First-principles data

With LDA, we obtain for a neutral selenium vacancy (site 6 of 6) in WZr₃S₂Se₆ (P3m1) (36-atom supercell, referenced to the pure elements) (remark: doubtful: it includes the strain energy of another functional's geometry) a formation energy of 2.4 eV.